Simulation summary

formula  space group  system  theory  remark  result
Hf₄TaN₄  I4/m, No. 87  -  HISS  -  lowest Γ-point phonon frequency excluding acoustic modes (imaginary reported as negative) 128.6 1/cm
Mo₃Ag  Pm3̄n, No. 223  -  r²SCAN  -  enthalpy of formation 0.43 eV atom⁻¹
MnFe₈Pt₃  Pmmm, No. 47  -  GGA-PBEsol  not the ground state  lowest Γ-point phonon frequency excluding acoustic modes (imaginary reported as negative) 68.00 1/cm
AlRu₇  P2/m, No. 10  -  SevenNet-0 (machine-learned potential)  -  atomic volume 14.0 A^3/atom
TiAg₃  P4/nmm, No. 129  -  PET-MAD-S 1.6 (machine-learned potential)  -  lowest Γ-point phonon frequency excluding acoustic modes (imaginary reported as negative) 50.40 1/cm
Cr₂TeO₆  P4₂/mnm, No. 136  magnetic ordering: ferromagnetic  GGA-PBEsol  -  computed electronic band gap 0.00 eV
ordered Mg₀.₂₅Cd₀.₂₅Hg₀.₅Se  P4mm, No. 99  -  HSE  -  density of states within about 0.2 eV of the Fermi energy 0.204 states/eV per atom
LaAu₂AlO₄  C2/m, No. 12  -  DSH  -  computed min. direct gap 2.885 eV
BaCrS2  P4/nmm  spins 90° spiral  LDA  -  computed electronic band gap 0.00 eV
ordered In₀.₂₅Al₀.₇₅N  Pm, No. 6  +1% equibiaxial strain in (001)  GGA-PBEsol  -  cell length a 5.246 Å; unit-cell parameter b 3.231 Å; cell length c 5.551 Å; density ρ 4.443 g/cm3; mean nearest-neighbour distance 1.923 Å; shortest bond length from Al to its first coordination sphere 1.848 Å
W2VS3Se3  Cm  -  BEEF-vdW  doubtful: it includes the strain energy of another functional's geometry  enthalpy of formation -0.68 eV atom⁻¹
Sr2NiCuP2  P-6m2  -  HISS  -  density of states within about 0.2 eV of the Fermi energy 0.176 states/eV per atom; shear modulus (VRH average) 43.51 GPa; E_Hill 110.1 GPa; elastic constant C11 149.8 GPa; elastic constant C12 71.54 GPa; elastic constant C13 36.47 GPa